crystal	space group	system	observed	method	remark	surface energy σ [J m⁻²]
tetragonal MgRh2Ta(100) surface	I4/mmm, tetragonal	film 8.4 angstroms in thickness	-	GGA-PBEsol	-	2.13
monoclinic GaIn3N6Sc2(100) surface	C2/m, monoclinic	film 9.6 angstroms in thickness	-	PET-OMAD-S (machine-learned potential)	-	1.84
monoclinic Al3Ga2P5(100) surface	C2, monoclinic	film 8.6 angstroms in thickness	-	r²SCAN	-	1.66
hexagonal MnPt3(0001) surface	P63/mmc, hexagonal	film 9.0 angstroms in thickness	-	PET-OMat-S (machine-learned potential)	-	1.47
orthorhombic KNa2P(100) surface	Pmmn, orthorhombic	film 19.6 angstroms in thickness	-	PET-OMat-S (machine-learned potential)	-	0.39
hexagonal KSbZn(11-20) surface	P-6m2, hexagonal	film 6.7 angstroms in thickness	-	PET-OMat-S (machine-learned potential)	-	0.34
hexagonal Ag2Ba(11-20) surface	P6/mmm, hexagonal	film 7.2 angstroms in thickness	-	r2SCAN+SOC	doubtful: it includes the strain energy of another functional's geometry	0.67
IrAg2Zn8	Immm	(001) surface, 11.3 Å film	-	r²SCAN	-	1.02
tetragonal Fe7Mn(100) surface	I4/mmm, tetragonal	film 3.9 angstroms in thickness	-	vdW-DF2	doubtful: it includes the strain energy of another functional's geometry	2.25
orthorhombic In2NiSc2Sn4(100) surface	Cmmm, orthorhombic	film 6.3 angstroms in thickness	-	DFT-LDA	doubtful: it includes the strain energy of another functional's geometry	1.19
tetragonal RhZn4Zr5(110) surface	P4/mmm, tetragonal	film 4.7 angstroms in thickness	-	r²SCAN	-	1.78
monoclinic LaNiO3(010) surface	C2/c, monoclinic	film 8.2 angstroms in thickness	-	HSE	doubtful: it includes the strain energy of another functional's geometry	0.97
rhombohedral BiBr6CsLi2(11-20) surface	R-3, rhombohedral	film 3.5 angstroms in thickness	-	r2SCAN+rVV10	-	0.27
MgAg3Ga3	R-3m	(11-20) surface, 8.3 Å film	-	HSE	doubtful: it includes the strain energy of another functional's geometry	0.69
rhombohedral AuCoO2(11-20) surface	R-3m, rhombohedral	film 4.3 angstroms in thickness	-	LDA+U+SOC	doubtful: it includes the strain energy of another functional's geometry	1.76
A15 Fe	Pm-3n	(001) surface, 9.4 Å film	Fe (phase not stated): mean surface energy = 2 J/m² (at elevated temperature)	CHGNet 0.3.0 (machine-learned potential)	-	1.61
Y2Ga2Se	R-3m	(11-20) surface, 6.1 Å film	-	HSE	doubtful: it includes the strain energy of another functional's geometry	1.23
Cs3Rb2I5	C2/m	(100) surface, 7.6 Å film	-	GGA-PBEsol	-	0.23
trigonal PtSeTe(11-20) surface	P3m1, trigonal	film 5.9 angstroms in thickness	-	PET-MAD-S 1.6 (machine-learned potential)	-	0.83
LaPd4In2	I4/mmm	(101) surface, 8.7 Å film	-	GGA-PBEsol	-	1.19
monoclinic Nb5Ta6(001) surface	C2/m, monoclinic	film 6.2 angstroms in thickness	-	HSE	doubtful: it includes the strain energy of another functional's geometry	2.85
monoclinic F3N2OSr6(010) surface	C2/m, monoclinic	film 11.1 angstroms in thickness	-	DFT-LDA	doubtful: it includes the strain energy of another functional's geometry	0.89
NbV5W4	P4/mmm	(101) surface, 12.0 Å film	-	r2SCAN+SOC	doubtful: it includes the strain energy of another functional's geometry	3.30
monoclinic Ir3Y(100) surface	C2/m, monoclinic	film 4.3 angstroms in thickness	-	GGA-PBEsol	-	2.25
orthorhombic Hg2SeTe(100) surface	Pmn21, orthorhombic	film 13.4 angstroms in thickness	-	SevenNet-0 (machine-learned potential)	-	0.05
rhombohedral AlAs2B(11-20) surface	R3m, rhombohedral	film 9.2 angstroms in thickness	-	r2SCAN+D3(BJ)	-	0.79
tetragonal BrCl5Rb2Ru(100) surface	I4mm, tetragonal	film 3.5 angstroms in thickness	-	r²SCAN	doubtful: the reference from which the result counts may be unsound	0.13
orthorhombic Ca2CuO3(100) surface	Immm, orthorhombic	film 8.1 angstroms in thickness	-	SevenNet-0 (machine-learned potential)	-	1.32
orthorhombic Br3CdIn(001) surface	Pnma, orthorhombic	film 15.1 angstroms in thickness	-	DFT-LDA	doubtful: it includes the strain energy of another functional's geometry	0.14
tetragonal Au4GeMg5(110) surface	P4/mmm, tetragonal	film 9.2 angstroms in thickness	-	MACE-MPA-0 (machine-learned potential)	-	0.68
Mg5Pt6Al	Immm	(001) surface, 18.7 Å film	-	HSE	doubtful: it includes the strain energy of another functional's geometry	1.53
monoclinic C4Ge3Si(010) surface	Cm, monoclinic	film 16.3 angstroms in thickness	-	DFT-LDA	doubtful: it includes the strain energy of another functional's geometry	1.03